1. RbBF$_{4}$ in Cmcm: r2SCAN meta-GGA effective mass of electrons 0.63 m_e